{"formula": "amorphous SiO2 with 4.1 OH per nm²", "case": "etch step (*O)3Si(OH) + HF(g) → (*O)2SiF(OH) + *OH (HF breaking the Si-O back bond, with a neighbouring group of the surface as the proton's relay), at a site where one Si atom starts bonded to O at 1.59, O at 1.61, O at 1.64, O at 1.65 Å, 1.45 nm² cell", "xc": "transition-state theory on RPBE//r2SCAN+rVV10", "remark": "r2SCAN+rVV10 missed its lab check on barriers; one patch of a glass that a learned potential made; one site of one small amorphous model; the surface is metastable, as it has a lower form", "log10 of the rate per vacant site in s⁻¹ for barrier crossing from the gas phase, 1 Torr and 250 °C": -5.7, "log10 of the rate per vacant site in s⁻¹ for barrier crossing from the gas phase, 1 Torr and 600 °C": -2.5, "common logarithm of the elementary-step rate constant in s⁻¹ at 25 °C, referenced to the adsorbed state": -8.8, "common logarithm of the elementary-step rate constant in s⁻¹ at 250 °C, referenced to the adsorbed state": 0.0, "common logarithm of the elementary-step rate constant in s⁻¹ at 600 °C, referenced to the adsorbed state": 4.6}
{"formula": "H/Ge(001)-(2×1), H-covered everywhere but the reaction site", "case": "reaction GeH4(g) → GeH3* + H* (dissociative adsorption) at the two atoms of one dimer (bare Ge and bare Ge), surface supercell of 2.56 nm²", "xc": "transition-state theory on rev-vdW-DF2//r2SCAN+rVV10", "remark": "r2SCAN+rVV10 missed its lab check on barriers", "log₁₀ of the rate of crossing the barrier from the gas, per free site, in s⁻¹, at p = 1 Torr and T = 300 °C": -0.3, "log₁₀ of the rate of crossing the barrier from the gas, per free site, in s⁻¹, at p = 1 Torr and T = 400 °C": 0.2, "log₁₀ of the rate of crossing the barrier from the gas, per free site, in s⁻¹, at p = 1 Torr and T = 500 °C": 0.6, "log k (base 10, s⁻¹) referenced to the adsorbed state, T = 300 °C": 6.9, "log k (base 10, s⁻¹) referenced to the adsorbed state, T = 400 °C": 7.7, "log k (base 10, s⁻¹) referenced to the adsorbed state, T = 500 °C": 8.3}